First-principles data

## ordered AlP0.4As0.6 [#5]
r²SCAN+D4 results
remark: doubtful: it includes the strain energy of another functional's geometry
formation energy: -0.66 eV/atom

## Pt3CuAl2 [P3m1]
DFT-PBEsol results
formation energy: -0.31 eV/atom

## CoKSe2 [#160]
PET-OMat-S (machine-learned potential) results
formation energy: -0.56 eV/atom

## LiAsF6 [#225]
DFT-PBEsol results
formation energy: -2.40 eV/atom

## In2Mg2IBr3Cl2 [#69]
BEEF-vdW results
formation energy: -1.35 eV/atom

## Bi4SnAl2Zn [#121]
r²SCAN+SOC results
formation energy: 0.05 eV/atom

## AlGa4Sb3As2 [#44]
AM05 results
formation energy: -0.18 eV/atom

## SnInAg2Ba [#44]
DFT-HSE06 results
remark: doubtful: it includes the strain energy of another functional's geometry
formation energy: -0.35 eV/atom

## CoNi3S4 [P-43m]
DFT-PBEsol results
formation energy: -0.44 eV/atom

## Al2ZnNiCa [#107]
PET-OMat-S (machine-learned potential) results
formation energy: -0.37 eV/atom

## MgGeP2 [#122]
vdW-DF-C09 results
remark: doubtful: it includes the strain energy of another functional's geometry
formation energy: -0.26 eV/atom

## GaZn2EuCa2 [#139]
DFT-PBEsol results
formation energy: -0.32 eV/atom

## ZrHf3CN3 [#47]
SCAN+rVV10 results
remark: doubtful: it includes the strain energy of another functional's geometry
formation energy: -1.85 eV/atom

## SnCsSb [#160]
PET-OMat-S+D3(BJ) (machine-learned potential) results
formation energy: -0.34 eV/atom

## Ge6SSe3Te2 [Pmm2]
DFT-HSE06 results
remark: doubtful: it includes the strain energy of another functional's geometry
formation energy: -0.10 eV/atom

## Al2MgSe4 [#121]
GAM results
formation energy: -0.45 eV/atom